Task: estimate the PET-MAD-S 1.6 (machine-learned potential) result for a Sn$_{Al}$ center in Sc$_2$GaAlN$_4$ (P2/m) (1/4 substitution).
Answer: substitution energy 3.36 eV

Q: What does LDA give for the (010) surface of Sc3PTe (P21/m) (7.8 Å film)?
A: The electronic density of states near the Fermi level (within about 0.2 eV) is 1.113 states/eV per atom.

Task: estimate the rev-vdW-DF2 result for D022 tantalum trialuminide.
Answer: electronic density of states near the Fermi level (within about 0.4 eV) 0.183 states/eV per atom

Q: What does r2SCAN give for Ca2Ag3AuGe2S8 (P2)?
A: The mean interatomic distance between silver and its 5 nearest neighbouring atoms is 2.700 Å and the mean interatomic distance between gold and its 5 nearest neighbouring atoms is 2.747 Å.

Q: What does rVV10 give for a free-standing 2D crystal of NbMo$_2$Se$_6$ (Cm) (layer count 2)?
A: The cleavage energy E$_{cl}$ is 0.53 J/m².

Task: estimate the HSE06 result for the (101) surface of Pd$_2$Cu (I4/mmm) (13.2-Å-thick slab).
Answer: electronic density of states near the Fermi level (within about 0.2 eV) 0.505 states/eV per atom

Task: estimate the GW (G₀W₀@r2SCAN) result for tellurium dioxide (Pmc2$_1$).
Answer: median ħω of optical transitions 7.888 eV

Task: estimate the LDA result for a Vac$_{I}$ (q = 0) center (next to 1 Rb and 5 Tl) in RbTl$_3$I$_4$ (Cmmm) (32-atom simulation cell, with respect to the elemental phases) (remark: doubtful: it includes the strain energy of another functional's geometry).
Answer: defect formation enthalpy ΔH$_f$ 3.30 eV

Task: estimate the HSE06 result for an Al$_{Zn}$ center in Mg$_5$Zn (R32) (1/8 substitution).
Answer: substitution energy 0.15 eV

Q: What does SCAN+rVV10 give for the (11-20) surface of Pd2In3 (P-3m1) (6.8 Å film) (remark: doubtful: it includes the strain energy of another functional's geometry)?
A: The surface formation energy is 1.08 J/m².

Task: estimate the TM result for the (110) surface of Ru$_2$IrSi$_3$ (P4/mmm) (10.4-Å-thick slab).
Answer: work function 4.86 eV

Task: estimate the PET-MAD-S 1.6 (machine-learned potential) result for a Si$_{Sb}$ center in Pd$_2$InSb (P$\bar{6}$m2) (1/8 substitution).
Answer: substitution energy 0.35 eV